Simulation summary

Q: What does DD-RSH-CAM give for a neutral Br vacancy in Cs2CuAuCl2Br4 (I4/mmm) (30-atom cell)?
A: The calculated gap between filled and empty levels is 1.078 eV, the net spin moment of the cell is 1 μB and the largest spin moment on one atom is 0.818 μB.

Q: What does r2SCAN give for a Cl atom occupying a Br lattice site (Cl_Br) in K₂RuBr₆ (Fm-3m) (1 in 24)?
A: The spin polarisation near the Fermi level is -95.34 %, the net spin moment of the cell is 8 μB and the largest spin moment on one atom is 1.514 μB.

Task: estimate the HSE06 result for the (110) surface plane of RuCo₄Ni₃ (Pmm2) (6.1 Å film) (remark: doubtful).
Answer: work function 4.44 eV

Q: What does PET-MAD-S 1.6 (machine-learned potential) give for Sc₄SbS₂ (Cmcm)?
A: The shear modulus (Hill average) is 49.79 GPa, the Young's modulus (Hill average) is 125.0 GPa, the Poisson's ratio (Hill average) is 0.255, the longitudinal speed of sound in a polycrystal is 5.962 km/s, the transverse speed of sound in a polycrystal is 3.420 km/s and the elastic Debye temperature is 414.1 K.

Q: What does r2SCAN+rVV10+SOC give for a Pb atom occupying a Ge lattice site (Pb_Ge) in LaIr₂GeP (Cmme) (1 in 6) (remark: doubtful: it includes the strain energy of another functional's geometry)?
A: The substitution energy is 1.87 eV.

Q: What does r2SCAN+D3(BJ) give for a Tl atom occupying a Cd lattice site (Tl_Cd) in cadmium cyanamide (R-3m) (1 in 8)?
A: The calculated widest gap near the Fermi level is 1.837 eV and the calculated gap between filled and empty levels is 0.000 eV.

Q: What does LDA give for the (10-10) surface plane of BaSr₂Ag₆ (P6/mmm) (14.2 Å film) (remark: doubtful: it includes the strain energy of another functional's geometry)?
A: The surface energy is 1.01 J/m².

Task: estimate the LDA result for the neutral H interstitial (Hᵢ) in Zr₅Ti₃N₈ (P2/m) (32-atom cell, from the pure elements) (remark: doubtful: it includes the strain energy of another functional's geometry).
Answer: formation energy 1.19 eV

Task: estimate the PBEsol result for Ru₂CoAl₃ (P4/nmm).
Answer: density of states within about 0.4 eV of the Fermi level 0.682 states/eV per atom

Q: What does PBEsol+SOC give for the (100) surface plane of CeNi₂P₂ (I4/mmm) (3.9 Å film)?
A: The density of states within about 0.2 eV of the Fermi level is 1.968 states/eV per atom, the largest spin moment on one atom is 0.838 μB and the largest orbital moment on one atom, in size is 0.626 μB.

Task: estimate the LDA result for the (101) surface plane of Nb₅Te₄ (I4/m) (13.7 Å film).
Answer: density of states within about 0.2 eV of the Fermi level 0.643 states/eV per atom

Q: What does MS1 give for Sr₂ScSbO₆ (I4/m)?
A: The calculated widest gap near the Fermi level is 4.370 eV and the calculated gap between filled and empty levels is 4.370 eV.

Task: estimate the r2SCAN+rVV10 result for the (11-20) surface plane of CsYMnBr₆ (P312) (3.5 Å film).
Answer: net magnetic moment 0.56 μB per atom

Q: What does LDA give for a neutral La vacancy (14-fold site) in La6CoTe2 (P31m) (27-atom cell)?
A: The density of states within about 0.4 eV of the Fermi level is 1.052 states/eV per atom.

Q: What does GAM give for the (11-20) surface plane of Sc₅C (R-3m) (9.8 Å film)?
A: The density of states within about 0.2 eV of the Fermi level is 1.378 states/eV per atom.

Q: What does PBEsol give for the (100) surface plane of ScAgTe₂ (P-42₁m) (13.4 Å film)?
A: The calculated band gap is 0.46 eV.

Task: estimate the r2SCAN result for the (010) surface plane of TiSn₂ (Fddd) (4.8 Å film).
Answer: work function 3.86 eV

Q: What does HSE06 give for Ta₂AuAl (I4/mmm) (remark: doubtful: it includes the strain energy of another functional's geometry)?
A: The formation energy is -0.28 eV per atom.

Task: estimate the r2SCAN+SOC result for the (110) surface of TiTaNbRu3 (P4mm) (8.6 Å film).
Answer: calculated band gap 0.00 eV

Task: estimate the PBEsol result for Zn substituting for Ga in YPt6Ga (P4/mmm) (1 in 4).
Answer: substitution energy 0.45 eV

Task: estimate the PBEsol result for a 2D form of InSbSe₃ (remark: doubtful).
Answer: ionization potential 5.31 eV

Task: estimate the r2SCAN result for a neutral Nb vacancy (V_Nb) (next to 4 Nb and 4 W) in Nb₅W (Cmmm) (24-atom cell).
Answer: density of states within about 0.4 eV of the Fermi level 1.133 states/eV per atom

Task: estimate the MACE-MPA-0 (machine-learned potential) result for YSO (Cmce) (remark: without LO-TO splitting).
Answer: highest zone-center phonon frequency 513 cm⁻¹

Q: What does SCAN+rVV10 give for Cs₂IrCl₄IBr (I4mm) (remark: doubtful: it includes the strain energy of another functional's geometry)?
A: The energy of mixing from Cs2IrCl4Br2 and Cs2IrCl4I2 in the I4/mmm structure is 2.206 meV/atom.

Q: What does r2SCAN give for La₃Pt₄Zn₃Cd (Cm)?
A: The density of states within about 0.4 eV of the Fermi level is 0.495 states/eV per atom and the energy of mixing from La3Pt4Zn4 and La3Pt4Cd4 in the Immm structure is 3.396 meV/atom.

Task: estimate the r2SCAN result for the (010) surface plane of SrBiO₂Cl (P2₁/m) (8.4 Å film).
Answer: ionization potential 5.73 eV

Task: estimate the LDA result for KRuO₃ (R-3m).
Answer: density of states within about 0.4 eV of the Fermi level 0.373 states/eV per atom

Task: estimate the HISS result for the (11-20) surface of Li2YO6I (R-3) (5.1 Å film).
Answer: calculated band gap 3.76 eV

Task: estimate the vdW-DF-C09 result for BaMg₅Pt₂ (Immm).
Answer: density of states within about 0.2 eV of the Fermi level 0.527 states/eV per atom

Q: What does r2SCAN give for a neutral Ca vacancy (V_Ca) (site 2 of 2) in Ca₄LaSe₅ (I4/mmm) (30-atom cell, from the pure elements)?
A: The formation energy is 2.44 eV.

Task: estimate the r2SCAN result for Sr₂Au₃Zn₄Sn (P-4m2).
Answer: formation energy -0.52 eV per atom

Task: estimate the r2SCAN result for the (100) surface plane of In₂GaP₂Sb (I-4m2) (6.3 Å film).
Answer: ionization potential 4.70 eV